1. Ag₄TeS₇ [P1], (001)-plane biaxial strain: +2.4%: r²SCAN longest Te bond length in the first coordination shell 2.407 Å, relative change in the (001) interplanar spacing -2.065 %
2. Ga2SeTe2 [Imm2], at 2 GPa: r²SCAN longest Te bond length in the first coordination shell 2.647 Å, volume change -6.262 %
3. Sb6S3Se2Te4 [Cm], at 4.5 GPa: rVV10 longest Te bond length in the first coordination shell 3.142 Å, volume change -9.443 %
4. Hg₂Zn₃S₂Te₃ [Imm2]: r²SCAN longest Te bond length in the first coordination shell 2.800 Å
5. Cd₂Hg₂SeS₂Te [Pm], -1% strain applied along the [010] axis: r²SCAN longest Te bond length in the first coordination shell 2.838 Å, mean transverse strain ε_trans 0.360 %
6. SbNTe [P2₁/c], (001)-plane biaxial strain: +3%: rVV10 longest Te bond length in the first coordination shell 2.945 Å, relative change in the (001) interplanar spacing -1.746 %
7. InSiTe₂S [C2], under 0.5 GPa: r2SCAN+D3(BJ) longest Te bond length in the first coordination shell 2.509 Å, volume change -2.010 %
8. Cd₃ZnSe₃Te [Cm], -1.5% strain applied along the [100] axis: HSE longest Te bond length in the first coordination shell 2.800 Å, mean transverse strain ε_trans 0.506 %
9. NaYSeTe [I2₁2₁2₁], (001)-plane biaxial strain: -0.8%: r²SCAN longest Te bond length in the first coordination shell 3.125 Å, relative change in the (001) interplanar spacing 2.516 %
10. Zn₆S₂TeSe₃ [P1]: r²SCAN longest Te bond length in the first coordination shell 2.602 Å
11. Si₂Te [Cmcm], under 8 GPa: r2SCAN+rVV10 longest Te bond length in the first coordination shell 2.487 Å, volume change -12.85 %
12. CdMg3S2Te2 [Pm], -1.5% biaxial strain in the (001) plane: r²SCAN longest Te bond length in the first coordination shell 2.798 Å, relative change in the (001) interplanar spacing 1.125 %
13. Cu₂SnTe₃ [Imm2], (001)-plane biaxial strain: +0.8%: r²SCAN longest Te bond length in the first coordination shell 2.869 Å, relative change in the (001) interplanar spacing -0.947 %
14. Sc₂HfTe₄ [Cmmm]: r²SCAN longest Te bond length in the first coordination shell 2.950 Å
15. Mg₅S₃SeTe [Imm2], under 1 GPa: r²SCAN longest Te bond length in the first coordination shell 2.720 Å, volume change -1.836 %
16. Ac₂Lu₂Te₅S [Cm], (010)-plane biaxial strain: -0.8%: r²SCAN longest Te bond length in the first coordination shell 3.574 Å, relative change in the (010) interplanar spacing 0.503 %
17. SnTe [Pnma], (100)-plane biaxial strain: -1%: r2SCAN+rVV10 longest Te bond length in the first coordination shell 2.978 Å, relative change in the (100) interplanar spacing 0.330 %
18. Ag2HgGeS2Te2 [C2], -1.5% uniaxial strain along [010]: r²SCAN longest Te bond length in the first coordination shell 2.833 Å, mean transverse strain ε_trans 0.618 %
19. TeO2 [C2], -1.5% biaxial strain in the (100) plane: r²SCAN longest Te bond length in the first coordination shell 1.971 Å, relative change in the (100) interplanar spacing 1.973 %
20. PdTeO₃ [P2₁/m], (001)-plane biaxial strain: -1%: r2SCAN+rVV10 longest Te bond length in the first coordination shell 1.962 Å, relative change in the (001) interplanar spacing 0.823 %
21. Pb₂SnSTe₂ [P3m1], (0001)-plane biaxial strain: +1.6%: r²SCAN (remark: doubtful) longest Te bond length in the first coordination shell 3.351 Å
22. NaLiAu2Pb2Te4 [P2], -3% uniaxial strain along [100]: HSE longest Te bond length in the first coordination shell 2.586 Å, mean transverse strain ε_trans 1.352 %
23. Cd3Zn2STe4 [Cm], -2.4% biaxial strain in the (010) plane: HSE longest Te bond length in the first coordination shell 2.814 Å, relative change in the (010) interplanar spacing 2.083 %
24. Cu2Al2SeSTe2 [C2], +1.5% uniaxial strain along [010]: r²SCAN longest Te bond length in the first coordination shell 2.602 Å, mean transverse strain ε_trans -0.523 %
25. Ba₄SeTe₃ [Cmmm], (001)-plane biaxial strain: +1.6%: r²SCAN longest Te bond length in the first coordination shell 3.599 Å, relative change in the (001) interplanar spacing -1.131 %
26. CsAuMgTe₂ [Cmme], (010)-plane biaxial strain: +1.5%: HSE longest Te bond length in the first coordination shell 2.836 Å, relative change in the (010) interplanar spacing -1.152 %
27. CdZn2HgSeTe3 [Cm], +2% biaxial strain in the (001) plane: HSE longest Te bond length in the first coordination shell 2.831 Å, relative change in the (001) interplanar spacing -2.432 %
28. BaAu2SiTe3Se [P1], -0.8% uniaxial strain along [100]: HSE longest Te bond length in the first coordination shell 2.606 Å, mean transverse strain ε_trans 0.238 %
29. TeS [P1]: GGA-PBEsol longest Te bond length in the first coordination shell 2.560 Å
30. Hg3ZnTe4 [Pm], -3.6% uniaxial strain along [100]: r²SCAN longest Te bond length in the first coordination shell 2.861 Å, mean transverse strain ε_trans 0.993 %
31. Cu₂CdGeSeTe₃ [Cm], (001)-plane biaxial strain: +1.5%: r²SCAN longest Te bond length in the first coordination shell 2.871 Å, relative change in the (001) interplanar spacing -1.898 %
32. WSeTe [C2/m], (100)-plane biaxial strain: -3%: r2SCAN+D3(BJ) longest Te bond length in the first coordination shell 2.803 Å, relative change in the (100) interplanar spacing 2.738 %